Crystal & System & Functional & Remark & Incorporation energy relative to the isolated gas species (negative if bound) [eV] & ZPE term in the dissolution energy [eV] \\
\hline
Si32C16O48H32 supercell representing OSG (SiCOH) with one CH2 bridge per three oxygen bridges & one triplet O2 molecule, lowest-energy site in one cell, centered 2.75 Å from the nearest atom of the pristine glass, shortest contact O–H 2.65 Å & r²SCAN+rVV10 & not checked against measurements; the glass is a bond-switching model; the search can miss sites where the gas takes an electron or reacts & -0.29 & 0.02 \\